Computed values

Calculations on the reaction Ir(C2H4)2(acac)(g) → Ir(s) + 2 CH2CO(g) + 2 C2H4(g) + 1/2 C2H2(g) + H2(g) (acac: acetylacetonate) with optB88-vdW//rev-vdW-DF2 (remark: this method missed its lab check, putting depositions too far uphill) yield a reaction energy (electronic) of 4.16 eV, a free energy of reaction, ΔGr, at 200 °C and a partial pressure of 1 bar for each gas of 0.19 eV, a free energy of reaction, ΔGr, at 300 °C and a partial pressure of 1 bar for each gas of -0.52 eV and a free energy of reaction, ΔGr, at 400 °C and a partial pressure of 1 bar for each gas of -1.22 eV.